First-principles data

According to DFT (r2SCAN), TlMnCl3 [Pnma] has a magnetic moment of 0.00 μB/atom.

At the DFT (r2SCAN) level, ZrSrGe2O7 [C2] shows a volume of 13.9 Å³/atom.

According to TASK, Ta3AlO9 [Pmc2_1] has a calculated excess of the least direct gap over the band gap in TASK of 0.01 eV.

According to r2SCAN+rVV10, HgRu2Y3 [P4/mmm] has a magnetic moment of 0.00 μB/atom.

According to DFT (r2SCAN), AlFe2Sc6 [Immm] has a mean screening shift of Sc 2p3/2 of -0.06 eV.

According to DFT (r2SCAN), the (311) surface of TiCu5 [F-43m] has a surface energy of 1.76 J/m2.

According to r2SCAN+rVV10, InSiS3 [P1] has a shear modulus of 16 GPa and a Young's modulus of 40 GPa.

At the r2SCAN+rVV10 level, the Ag3Te2S(1 0 0) surface [Cmcm] shows a surface energy of 0.34 J/m2.

According to DFT (r2SCAN), Sc5Tc [C2/m] has a formation energy of -0.09 eV/atom.

At the r2SCAN+rVV10 level, Ba3O2 [I4_1md] shows a volume of 36.5 Å³/atom.

At the r2SCAN, from the Fermi surface level, Nb3S4 [P6_3/m] shows a mean plasma frequency of 1.72 eV.

According to r2SCAN+rVV10, Mg2Ga2Te2S3 [P-3m1] has a magnetic moment of 0.00 μB/atom.

At the DFT (r2SCAN) level, Zr2BiO2 [I4/mmm] shows a density of 8.64 g/cm³, an energy above competing phases of 66 meV/atom and a states at Fermi level of 0.30 per eV per atom.

According to r2SCAN+rVV10, from the optical spectrum, pyrite-type RhTe2 has a plasma energy of the free electrons of 4.01 eV.

At the r2SCAN+rVV10 level, the (01-12) surface of Mg3Ga2S6 [R3] shows a surface energy of 0.68 J/m2.

At the DFT (r2SCAN) level, the Ga3MgSc5(10-11) surface [P6_3/mcm] shows a surface energy of 1.31 J/m2.